DFT results

pristine Pt(111), surface Pt atom (bonded to 9 Pt, and to O of the adsorbate; 0.1 Å above the adsorbate-free surface's top heavy atom) beside the adsorbed product of the step MoO2Cl2 → MoO2Cl* + Cl*, adsorption density 0.94 nm⁻²
functional: PBEsol ΔSCF on r2SCAN+rVV10 geometries
remark: its lab check passed, but had no case like this; the program warned about the relaxation's electronic state; the product may have lower forms
Pt 4f7/2 XPS peak position on a Fermi-referenced binding-energy scale calibrated with one measured line: 71.24 eV
ΔE_B(Pt 4f7/2) relative to the substrate line: 0.18 eV

gas-phase reaction Ni(MeCp)2 + H2O → Ni(MeCp)(OH) + MeCpH
functional: PBE0-D3(BJ)
remark: not checked against measurements; the saddle lies below the separated products; the barrier from the reactants' complex may be much higher
apparent enthalpy barrier of the single step at 298 K, relative to infinitely separated reactants: 89.3 kJ mol⁻¹
activation entropy ΔS‡ at 298 K and 1 bar, elementary step, referenced to the isolated reactants: -151 J/(mol K)

2-electron reduction of [SnCl₃(H₂O)₃]⁺ to [SnCl₃]⁻ and 3 H₂O in aqueous solution
functional: r2SCAN-D4/SMD//B3LYP-D4 with no outer waters and a literature proton hydration energy
remark: the same calculation in ωB97M-V/SMD missed its lab check; the method's mean absolute error on like measurements is 0.26 V
standard reduction potential vs. SHE: 0.56 V

reaction TiCp(NH)Cl* → TiCp(NH)* + Cl* on N/Ti-terminated TiN(100)
functional: RPBE//rev-vdW-DF2
remark: this method puts whole depositions too far uphill
energy of reaction with all species adsorbed separately: 0.57 eV

CH₃CH(CH₃)C(CH₃)CH₃* → CH₃C(CH₃)C(CH₃)CH₃* + H* on Ru(101̄5)
functional: harmonic transition-state theory on r2SCAN+rVV10//rev-vdW-DF2
remark: the same calculation in rev-vdW-DF2 missed its lab check on barriers
log10 of the forward rate coefficient in s⁻¹ at 200 °C: 13.0
log10 of the forward rate coefficient in s⁻¹ at 300 °C: 13.1
log10 of the forward rate coefficient in s⁻¹ at 400 °C: 13.1
common logarithm of the rate constant of the back reaction in s⁻¹ per site, at 300 °C and unit coverages: 4.9

Si0.5Ge0.5(100), with OH on each dimer's Si and H on its Ge, on alternate sides of the row, aniline adsorbed, supercell area of 1.22 nm²
functional: optB88-vdW//r2SCAN+rVV10
remark: not checked against measurements; one random arrangement of the alloy
molecular adsorption energy, E(surface + molecule) − E(surface) − E(molecule): -0.86 eV

isolated P⁰–Fe⁰ atom pair, lowest electronic state found, head-on collision, vs. center-of-mass energy
functional: scalar-relativistic Hartree-Fock
remark: not checked against measurements
minimum internuclear distance at a collision energy of 1 eV: 1.997 angstrom
minimum internuclear distance at a collision energy of 3 eV: 1.765 angstrom
minimum internuclear distance at a collision energy of 10 eV: 1.461 angstrom
minimum internuclear distance at a collision energy of 30 eV: 1.176 angstrom
minimum internuclear distance at a collision energy of 100 eV: 0.900 angstrom
minimum internuclear distance at a collision energy of 300 eV: 0.685 angstrom

Ga DB backed by three N atoms near the Al₀.₂₅Ga₀.₇₅N(0001)/Al₂O₃ interface, 0.9 Å into the Al0.25Ga0.75N from interface 1, the Ga face, (0001), of Al0.25Ga0.75N against Al2O3, total charge 0, reaction: Ga-H + HF → Ga-F + H2
functional: r²SCAN
remark: one path at one site in one model; an end point may not be fully relaxed; the products have a lower arrangement; not checked against measurements
FS energy vs. lone neutral passivated center and HF(g): -0.18 eV

α-cristobalite SiO2(101) with 4.9 single silanols per nm², band of the C-H stretch of CH bonded to two C and Hf (5 modes per cell) at the reacting site before the step O-Hf(C5H5)(NMe2)2* → O-HfH(C5H5)(NMe2)* + MeN=CH2 (earlier: HfCp(NMe2)3 binds at O-H and loses NMe2 as HNMe2), 1.6 nm² cell
functional: GGA-PBEsol
average length of the stretching bonds: 1.092 angstrom

cubic ruthenium aluminide (Pm3̄m, no. 221), randomly placed Ru vacancies, 6.1 defects per 100 lattice sites, i.e. 12% of the Ru sublattice
functional: GGA-PBEsol
r.m.s. atomic displacement √⟨u²⟩ relative to the lattice sites: 0.04 angstrom
largest principal strain against the perfect crystal at equal volume (in any cell, uncertain by up to 2 points): 0.2 %

amorphous Ga-Zn mixed oxide with a molar Ga-to-Zn ratio of 5:1, O atom (of those within 4 Å) whose 1s level changes most at an O vacancy (charge 0)
functional: LAK on r2SCAN geometries
remark: such values missed their lab check; a learned potential made the glass
¹⁷O C_Q magnitude (mean of 7 sites): 4.34 MHz
lowest absolute value of C_Q(¹⁷O) across 7 sites: 2.14 MHz
maximum magnitude of the ¹⁷O quadrupolar coupling constant C_Q over 7 sites: 5.28 MHz
¹⁷O NQCC (C_Q) magnitude scatter (1σ, N = 7 sites): 1.13 MHz

amorphous phase of In-Ga-Zn-O with 3:2:1 cation stoichiometry, In atom (neighbours O at 2.04, 2.09, 2.20, 2.21 and 2.27 Å; nearest metal Ga at 3.01 Å; 4.7 Å from the defect) at interstitial H (charge 0; as H on metal; nearest metals Zn at 1.7 Å, Ga at 2.5 Å, In at 2.8 Å, Ga at 2.9 Å and In at 2.9 Å)
functional: r²SCAN
remark: a learned potential made the glass; this form is never the stable one in HSE06
s-orbital spin population in the atom's PAW sphere: 0.001 electrons
p-projected spin density integrated over the atomic PAW sphere: 0.002 electrons
d component of the site-projected spin magnetisation (PAW sphere): 0.001 electrons

cubic LaAl₂ (Fd3̄m, no. 227), N interstitial
functional: r2SCAN + defect scattering theory
remark: not checked against measurements
dρ_0/dc (c → 0): 32.4 μΩ cm per at.%

orthorhombic Cu₂Lu (Imma, no. 74), r2SCAN-optimized geometry with lattice parameters a < b < c
functional: GGA-PBEsol
ballistic conductance per unit area across the (001) plane: 0.523 ×10¹⁵ S/m²
ballistic conductance per unit area across the (100) plane: 0.747 ×10¹⁵ S/m²
ballistic conductance per unit area across the (010) plane: 0.511 ×10¹⁵ S/m²
ballistic conductance per unit area across the (110) plane: 0.733 ×10¹⁵ S/m²
ballistic conductance per unit area across the (101) plane: 0.701 ×10¹⁵ S/m²
ballistic conductance per unit area across the (011) plane: 0.521 ×10¹⁵ S/m²

Si₃₆N₂₂C₂₈H₅₄ model of a-SiCN:H at 39 at% H, reaction Si-C + HCl → Si-Cl + H-C of one molecule with one Si-C bond, one bond chosen as representative, 1.87 Å long, coordination 1 N + 3 C at the attacked Si and 2 H + 2 Si at the leaving C, angles to the bond at that C 105°, 113°, 117°
functional: r2SCAN on r2SCAN+rVV10 geometries
remark: not checked against measurements; the glass is a bond-switching model
ΔE(free molecule + empty glass → pre-reaction complex): -0.15 eV

the reaction SiH2F2* → SiHF2* + H* on Mo(321)
functional: r2SCAN+rVV10//rev-vdW-DF2
remark: not checked against measurements
energy of reaction with all species adsorbed separately: -0.95 eV

hydroxylated (1̄11) surface of monoclinic ZrO₂, with 4.5 bridging OH groups per nm², reaction C4H12NOSi* + H* → C4H13NOSi at a full inhibitor layer of bis(dimethylamino)dimethylsilane (bound by SiMe2(NMe2)2 + H* → SiC4H12N* + C2H7N; 2.3 per nm²), supercell area of 1.33 nm²
functional: rev-vdW-DF2//r2SCAN+rVV10
remark: r2SCAN+rVV10 missed its lab check on layers' densities and losses
activation energy: 0.65 eV
reaction energy ΔE, products in the adsorbed state: 0.65 eV
overall reaction energy to the desorbed, non-interacting products: 2.16 eV
energy required to desorb the gaseous product: 1.51 eV

gas-phase reaction PMe2(NEtMe) → PMe2 + NEtMe
functional: ωB97M-V//PBE0-D3(BJ)
remark: not checked against measurements
bond dissociation energy at 298 K (as an enthalpy): 293.3 kJ mol⁻¹
reaction free energy at 298 K and 1 bar: 235 kJ mol⁻¹
reaction free energy at 500 K and 1 bar: 195 kJ mol⁻¹
reaction free energy at 700 K and 1 bar: 156 kJ mol⁻¹

low-density amorphous structure of InGaZnO₄ at 5.53 grams per cubic centimetre, In atom (bonded to 6 O at 2.06 to 2.37 Å), quenched structure 3, no defects
functional: HSE06 on r2SCAN geometries
remark: such values missed their lab check, which had only other elements; a learned potential made the glass
C_Q(¹¹⁵In): 149 MHz

single W_ad on bare, dimerized Si(100) (buckled, p(2×2))
functional: transition-state theory on PBEsol with r2SCAN+rVV10's prefactor
remark: the same calculation in r2SCAN+rVV10 missed its lab check on barriers; it lies within the top layers, so is no ordinary adatom; assumes that the spin changes freely along the path
hop frequency per pathway in the easiest direction at 25 °C: 4.1e-31 s⁻¹
hop frequency per pathway in the easiest direction at 100 °C: 2.2e-22 s⁻¹
hop frequency per pathway in the easiest direction at 250 °C: 2e-12 s⁻¹
hop frequency per pathway in the easiest direction at 400 °C: 6.6e-07 s⁻¹

polar orthorhombic (Pca21) HfO2 with Zr on 25% of the cation sites, with the dopants filling adjacent cation planes in turn, normal to the polar phase's c axis, stress-free, Hf24Zr8O64 cell, uniform polarization reversal through the tetragonal structure
functional: GGA-PBEsol
remark: not checked against measurements
polarization switching barrier: 69.1 meV per formula unit
energy of the switched state referenced to the as-built state, dopants staying on the same sites: 0.0 meV per formula unit
P_sp (half the switching charge along c): 54.4 μC/cm²

wurtzite Al0.75Sc0.25N with Si on 18.8% of the cation sites and compensating vacancies on 6.25% of the cation sites, stress-free, one quasi-random Al24Sc12Si9N48 cell, single domain
functional: r2SCAN+rVV10
remark: not checked against measurements
elastic stiffness constant C11: 311 GPa
elastic stiffness constant C12: 146 GPa
elastic stiffness constant C13: 113 GPa
elastic stiffness constant C33: 209 GPa
elastic stiffness constant C44: 105 GPa

gaseous HfH4, name: hafnium tetrahydride
functional: binary-encounter-Bethe (BEB) theory on Hartree-Fock orbitals with an ωB97M-V threshold
remark: not checked against measurements; Hartree-Fock's electronic state may differ from DFT's
total electron-impact ionization cross section Q_ion(100 eV): 6.37 Å²
total electron-impact ionization cross section Q_ion(200 eV): 4.77 Å²
total electron-impact ionization cross section Q_ion(500 eV): 2.69 Å²
total electron-impact ionization cross section Q_ion(1000 eV): 1.61 Å²

a-TiO₂ (4.1 OH/nm²), TiCl4 adsorbed, supercell area of 1.46 nm²
functional: r2SCAN+rVV10
remark: one patch of a glass that a learned potential made; the adsorbed molecule has a nearly broken bond
supercell dipole moment change due to adsorption, positive when the positive end points to the vacuum: -0.52 e Å
zero-point energy correction to the adsorption energy: 0.06 eV
harmonic adsorption entropy at 250 °C and 1 bar: -184 J/(mol K)